Simulation summary

According to r2SCAN meta-GGA, HfNb2Au6 (R-3m) has a mean net atomic charge of Hf from Bader analysis of 1.73 e, a mean net atomic charge of Nb from Bader analysis of 1.13 e and a mean net atomic charge of Au from Bader analysis of -0.67 e.
According to r2SCAN meta-GGA, ThCr2Ge2 (I4/mmm, No. 139) has a mean net atomic charge of Th from Bader analysis of 1.68 e, a mean net atomic charge of Cr from Bader analysis of 0.45 e and a mean net atomic charge of Ge from Bader analysis of -1.29 e.
At the r2SCAN+U level, gamma-ferric oxyhydroxide (Cmcm, No. 63) shows a mean net atomic charge of Fe from Bader analysis of 1.93 e, a mean net atomic charge of O from Bader analysis of -1.29 e and a mean net atomic charge of H from Bader analysis of 0.64 e.
According to r2SCAN meta-GGA, CaYCu2 (Amm2) has a mean net atomic charge of Ca from Bader analysis of 1.30 e, a mean net atomic charge of Y from Bader analysis of 1.46 e and a mean net atomic charge of Cu from Bader analysis of -1.38 e.
According to r2SCAN meta-GGA, YScMn2Si2 (P4mm, No. 99) has a mean net atomic charge of Y from Bader analysis of 1.54 e, a mean net atomic charge of Sc from Bader analysis of 1.47 e, a mean net atomic charge of Mn from Bader analysis of 0.26 e and a mean net atomic charge of Si from Bader analysis of -1.76 e.
According to r2SCAN meta-GGA, Rh3SnTe5 (P2/m, No. 10) has a mean net atomic charge of Rh from Bader analysis of -0.32 e, a mean net atomic charge of Sn from Bader analysis of 0.65 e and a mean net atomic charge of Te from Bader analysis of 0.06 e.
At the r2SCAN meta-GGA level, Sc4GeTe3 (I4/mmm) shows a mean net atomic charge of Sc from Bader analysis of 1.55 e, a mean net atomic charge of Ge from Bader analysis of -1.95 e and a mean net atomic charge of Te from Bader analysis of -1.42 e.
At the r2SCAN meta-GGA level, MgAl2Si6O16 (P1, No. 1) shows a mean net atomic charge of Mg from Bader analysis of 1.77 e, a mean net atomic charge of Al from Bader analysis of 2.59 e, a mean net atomic charge of Si from Bader analysis of 3.35 e and a mean net atomic charge of O from Bader analysis of -1.69 e.
At the r2SCAN meta-GGA level, Sc3Sn (P63/mmc, No. 194) shows a mean net atomic charge of Sc from Bader analysis of 0.82 e and a mean net atomic charge of Sn from Bader analysis of -2.47 e.
At the r2SCAN meta-GGA level, La3Ga3Al2 (Cmcm) shows a mean net atomic charge of La from Bader analysis of 1.34 e, a mean net atomic charge of Ga from Bader analysis of -1.53 e and a mean net atomic charge of Al from Bader analysis of 0.29 e.
At the r2SCAN+rVV10 level, RbPbNbS4 (P21/m, No. 11) shows a mean net atomic charge of Rb from Bader analysis of 0.84 e, a mean net atomic charge of Pb from Bader analysis of 1.14 e, a mean net atomic charge of Nb from Bader analysis of 1.91 e and a mean net atomic charge of S from Bader analysis of -0.97 e.
At the r2SCAN meta-GGA level, Zr5TaZn4 (P4/mmm, No. 123) shows a mean net atomic charge of Zr from Bader analysis of 1.07 e, a mean net atomic charge of Ta from Bader analysis of -0.99 e and a mean net atomic charge of Zn from Bader analysis of -1.09 e.
According to r2SCAN+rVV10, germanium(II) chloride (C2/c, No. 15) has a mean net atomic charge of Ge from Bader analysis of 1.15 e and a mean net atomic charge of Cl from Bader analysis of -0.58 e.
According to r2SCAN meta-GGA, IrCuZn2 (Pmmn, No. 59) has a mean net atomic charge of Ir from Bader analysis of -0.98 e, a mean net atomic charge of Cu from Bader analysis of 0.13 e and a mean net atomic charge of Zn from Bader analysis of 0.42 e.
According to r2SCAN+rVV10, RbLaZnSe3 (Cmcm, No. 63) has a mean net atomic charge of Rb from Bader analysis of 0.82 e, a mean net atomic charge of La from Bader analysis of 1.85 e, a mean net atomic charge of Zn from Bader analysis of 0.71 e and a mean net atomic charge of Se from Bader analysis of -1.13 e.
At the r2SCAN meta-GGA level, MnZr4S8 (R-3m, No. 166) shows a mean net atomic charge of Mn from Bader analysis of 1.28 e, a mean net atomic charge of Zr from Bader analysis of 2.07 e and a mean net atomic charge of S from Bader analysis of -1.20 e.
According to r2SCAN meta-GGA, Mg3NiIr2 (Cmmm, No. 65) has a mean net atomic charge of Mg from Bader analysis of 1.60 e, a mean net atomic charge of Ni from Bader analysis of -0.90 e and a mean net atomic charge of Ir from Bader analysis of -1.95 e.
At the r2SCAN+rVV10 level, Ag2ICl4 (C2/m) shows a mean net atomic charge of Ag from Bader analysis of 0.72 e, a mean net atomic charge of I from Bader analysis of 0.48 e and a mean net atomic charge of Cl from Bader analysis of -0.48 e.
At the r2SCAN meta-GGA level, BaRhCuSb2 (P4/nmm, No. 129) shows a mean net atomic charge of Ba from Bader analysis of 1.27 e, a mean net atomic charge of Rh from Bader analysis of -0.60 e, a mean net atomic charge of Cu from Bader analysis of -0.15 e and a mean net atomic charge of Sb from Bader analysis of -0.26 e.
At the r2SCAN meta-GGA level, Ba2AgAu2 (P4/mbm) shows a mean net atomic charge of Ba from Bader analysis of 1.28 e, a mean net atomic charge of Ag from Bader analysis of -0.54 e and a mean net atomic charge of Au from Bader analysis of -1.02 e.
At the r2SCAN meta-GGA level, Sc2Re3Al (P63/mmc) shows a mean net atomic charge of Sc from Bader analysis of 1.55 e, a mean net atomic charge of Re from Bader analysis of -1.57 e and a mean net atomic charge of Al from Bader analysis of 1.59 e.
At the r2SCAN meta-GGA level, Ba7PtAg4 (Cm, No. 8) shows a mean net atomic charge of Ba from Bader analysis of 1.07 e, a mean net atomic charge of Pt from Bader analysis of -1.77 e and a mean net atomic charge of Ag from Bader analysis of -1.43 e.
At the r2SCAN meta-GGA level, LiCo5Se8 (F-43m) shows a mean net atomic charge of Li from Bader analysis of 0.86 e, a mean net atomic charge of Co from Bader analysis of 0.62 e and a mean net atomic charge of Se from Bader analysis of -0.49 e.
At the r2SCAN meta-GGA level, Zr5Ni (P4/mmm, No. 123) shows a mean net atomic charge of Zr from Bader analysis of 0.33 e and a mean net atomic charge of Ni from Bader analysis of -1.46 e.
According to r2SCAN meta-GGA, SrBiBS4 (P21/m, No. 11) has a mean net atomic charge of Sr from Bader analysis of 1.57 e, a mean net atomic charge of Bi from Bader analysis of 1.42 e, a mean net atomic charge of B from Bader analysis of 1.62 e and a mean net atomic charge of S from Bader analysis of -1.15 e.
At the r2SCAN meta-GGA level, CuTiTaS4 (Imma) shows a mean net atomic charge of Cu from Bader analysis of 0.60 e, a mean net atomic charge of Ti from Bader analysis of 1.72 e, a mean net atomic charge of Ta from Bader analysis of 2.00 e and a mean net atomic charge of S from Bader analysis of -1.08 e.
According to r2SCAN+rVV10, Rb2MoSe4 (Pnma, No. 62) has a mean net atomic charge of Rb from Bader analysis of 0.82 e, a mean net atomic charge of Mo from Bader analysis of 1.31 e and a mean net atomic charge of Se from Bader analysis of -0.74 e.
At the r2SCAN meta-GGA level, Rh5Zn4In (P4/mmm, No. 123) shows a mean net atomic charge of Rh from Bader analysis of -0.51 e, a mean net atomic charge of Zn from Bader analysis of 0.46 e and a mean net atomic charge of In from Bader analysis of 0.70 e.
At the r2SCAN+rVV10 level, Zr3TaTe8 (R-3m, No. 166) shows a mean net atomic charge of Zr from Bader analysis of 1.72 e, a mean net atomic charge of Ta from Bader analysis of 1.42 e and a mean net atomic charge of Te from Bader analysis of -0.82 e.
At the r2SCAN+U level, K2NpSnCl8 (P2/m) shows a mean net atomic charge of K from Bader analysis of 0.87 e, a mean net atomic charge of Np from Bader analysis of 2.37 e, a mean net atomic charge of Sn from Bader analysis of 1.39 e and a mean net atomic charge of Cl from Bader analysis of -0.69 e.
At the r2SCAN+rVV10 level, C15H17N3O2S (P-1) shows a mean net atomic charge of C from Bader analysis of 0.12 e, a mean net atomic charge of H from Bader analysis of 0.10 e, a mean net atomic charge of O from Bader analysis of -0.51 e, a mean net atomic charge of N from Bader analysis of -0.78 e and a mean net atomic charge of S from Bader analysis of -0.06 e.
According to r2SCAN meta-GGA, HfZrPt (Pnma, No. 62) has a mean net atomic charge of Hf from Bader analysis of 1.49 e, a mean net atomic charge of Zr from Bader analysis of 1.46 e and a mean net atomic charge of Pt from Bader analysis of -2.95 e.